Q: What does r2SCAN give for BaTiO3 (barium titanium oxide) (P63/mmc, no. 194)?
A: The magnetization M is 0.0 μB/atom.

Task: estimate the r2SCAN result for Ag5V2O8 (P1, no. 1).
Answer: bulk modulus K 54 GPa

Task: estimate the PBEsol result for a (10-12) slab of niccolite (nickel arsenide) (spin polarization neglected).
Answer: surface energy σ 1.1 J m⁻²

Task: estimate the r2SCAN result for SrLaMgTaO6 (P21, no. 4).
Answer: E_form -3.4 eV per atom

Q: What does PBEsol give for NaHf2N3 (P-3m1, no. 164)?
A: The magnetization M is 0.0 μB/atom.

Task: estimate the r2SCAN+rVV10 result for alluaudite-type NaCdIn2(PO4)3.
Answer: E_form -2.3 eV per atom

Task: estimate the r2SCAN result for Rb2MgAlGe2 (Pmma).
Answer: computed energy gap 0.0 eV

Q: What does r2SCAN give for CuGaSi2P4 (I-42m, no. 121)?
A: The volume is 18 Å³ per atom.

Task: estimate the r2SCAN+rVV10 result for CsTh2As3 (P63/mmc, no. 194).
Answer: energy cost of the most favourable interchange of two atoms of different species 4.23 eV

Task: estimate the the study of doping limits (r2SCAN, against HSE06's band edges) result for NaNbSeS (P-6m2, no. 187).
Answer: p-type dopability limit above the valence band edge -1.48 eV and E_C − E_F at the n-type doping limit 0.63 eV

Q: What does r2SCAN+rVV10 give for (H3O)4(N2O5)(NO3)4 (C2)?
A: The volume is 10 Å³ per atom.

Task: estimate the r2SCAN result for Rb2MgZn2Si2H10 (C2/m).
Answer: optical dielectric constant calculated with r2SCAN 3.65

Task: estimate the r2SCAN result for GeS (germanium monosulfide) (P42/mnm, no. 136).
Answer: E_form -0.2 eV per atom
When GeS (Pnma) is measured, the formation enthalpy is -69 kJ/mol (298 K).

Task: estimate the HSE06 result for Ta3VSb12O32 (P1, no. 1).
Answer: computed energy gap 2.9 eV

Q: What does r2SCAN+rVV10 give for a (001) slab of Li2HfTe3 (C2/m, no. 12) (remark: may be polar)?
A: The surface energy σ is 0.8 J m⁻².

Task: estimate the r2SCAN result for TaO (tantalum monoxide) (P-62m, no. 189).
Answer: magnetization M 0.0 μB/atom

Q: What does r2SCAN+rVV10, without spin-orbit coupling, averaged at 300 K, over all directions give for Sr2Ni2ScO4Cl2F (Cmcm)?
A: The avg. m_h* is 2.80 mₑ.

Task: estimate the r2SCAN result for Cs2W3O8F4 (C2, no. 5).
Answer: E_form -2.6 eV per atom

Q: What does r2SCAN give for a neutral missing O atom in Ba5LaZn2Ta4O18 (P3, no. 143)?
A: The change in net magnetic moment per vacancy is 0.29 Bohr magnetons.

Task: estimate the r2SCANh result for ZnGa14GeN16 (P-4m2).
Answer: computed energy gap 2.6 eV

Task: estimate the HSE06 result for AcWN3 (P41) (elements: metals).
Answer: energy cost of the most favourable interchange of two atoms of different species 7.63 eV

Q: What does HSE06 give for CdAu2O4 (I41/a, no. 88)?
A: The computed energy gap is 3.0 eV.

Q: What does r2SCAN give for Ta3C2 (R-3c, no. 167)?
A: The ħω_p (minimum over directions) is 3.33 eV, the ω_p (maximum over directions) is 4.90 eV, the a-axis plasma frequency is 3.33 eV, the Drude plasma frequency for E ∥ b is 3.33 eV, the c-axis plasma frequency is 4.90 eV and the rms Fermi velocity is 3.82 10⁵ m/s.

Task: estimate the r2SCAN+U result for TiV2MoO10 (P21).
Answer: E_form -2.4 eV per atom